Simulation summary

GaAlSb2 in R3m; HSE06 hybrid DFT; computed E_gap: 0.99 eV
PF5 in P6_3/mmc; r²SCAN+rVV10; net magnetization: 0.00 μB/atom
Tl6Te3S in P2_1/c; r2SCAN meta-GGA; computed E_gap: 0.35 eV
Ni3ZnB2 in C2/m, (001)-oriented surface, sites: 1; RPA, on RPBE's structures; CO adsorption energy (RPA): -0.41 eV